Computed values

According to DFT (r2SCAN), Nd$_3$Os$_4$Ge$_{13}$ (space group Pm$\bar{3}$n) has a D(E$_F$) of 0.42 per eV per atom.